DFT results

rev-vdW-DF2 run on the reaction SiClF2* → SiF2* + Cl* on Co/Si-terminated CoSi2(110) (remark: not checked against measurements) finished: reaction energy (each species adsorbed separately) = 0.09 eV
HSE06 on HSE06+D3(BJ) geometries run on amorphous Al2O3 on SnO(001), O atom (bonded to 3 Al at 1.74 to 1.99 Å; 4.6 Å into the amorphous Al2O3 from the interface) in a stack (remark: one small model of the interface) finished: intrinsic-atomic-orbital (IAO) charge of O (ground state) = -0.90 e
PW6B95-D3(BJ)//ωB97X-D3(BJ) run on vapor-phase conversion of SiCl4 and AlH3 into SiHCl3 and AlH2Cl by exchange of ligands (remark: not checked against measurements) finished: transition-state enthalpy at 298 K (relative to the separated reactants, singlet path, step 2 of 2) = -2.6 kJ/mol
r2SCAN+SOC + Boltzmann transport with a constant mean free path run on YNi12B6 (R-3m), after r2SCAN structural relaxation (remark: the same calculation in r2SCAN missed its lab check) finished: apparent carrier density from the size of the mean Hall coefficient at 295 K = 20.1 ×10²² cm⁻³, Hall mobility at 295 K per nm of mean free path = 0.223 cm²/(V s)